At the DFT (PBE) level, omega-phase titanium ((112̄0) plane strained biaxially by +1.6%, remaining dimensions unchanged) shows a density of states within about 0.2 eV of the Fermi level of 1.028 states/eV per atom, an energy relative to the unstrained cell of 7.455 meV/atom and a mean in-plane stress, positive in tension of 4.127 GPa.